Computed values

## TiVSi4 (space group Amm2, no. 38)
LDA results
lattice constant a: 3.520 Å
lattice constant b: 3.422 Å
lattice constant c: 12.94 Å
density: 4.501 g/cm³
mean distance to the nearest neighbour: 2.445 Å
shortest distance between two atoms: 2.364 Å

## β′-ZnAg (space group Pm-3m)
PBE results
lattice constant a: 3.179 Å
measured: a = 3.16 Å (β', cP2)

## TiTaSi4 (space group P2/c, no. 13), zirconium dopant on a titanium site, 25% Zr
PBEsol results
lattice constant a: 4.797 Å
lattice constant b: 8.608 Å
lattice constant c: 4.800 Å
mean distance from the doped site to its 10 nearest neighbours: 2.725 Å
change in volume per atom: 2.143 %

## Li16Nb2N8O (space group R-3, no. 148), carbon dopant on a nitrogen site (site 1 of 2), 1 in 8
PBE results
lattice constant a: 5.993 Å
lattice constant c: 25.82 Å
mean distance from the doped site to its 8 nearest neighbours: 2.184 Å
change in volume per atom: 2.157 %

## zinc-blende cadmium selenide (space group F-43m, no. 216), chlorine dopant on a selenium site, 1 in 16
r2SCAN results
lattice constant a: 6.164 Å
mean distance from the doped site to its 4 nearest neighbours: 2.818 Å
change in volume per atom: 1.273 %

## manganese diboride (space group P6/mmm, no. 191), zirconium dopant on a manganese site, 1 in 8
PBEsol results
lattice constant a: 2.997 Å
lattice constant c: 3.031 Å
mean distance from the doped site to its 12 nearest neighbours: 2.363 Å
change in volume per atom: 5.068 %

## HfTi3Si4 (space group Pm, no. 6)
PBEsol results
lattice constant a: 5.035 Å
lattice constant b: 3.655 Å
lattice constant c: 6.562 Å

## Al2PAs (space group P3m1, no. 156)
PBEsol results
lattice constant a: 3.937 Å
lattice constant c: 6.468 Å
density: 3.058 g/cm³
mean distance to the nearest neighbour: 2.397 Å
shortest distance between two atoms: 2.380 Å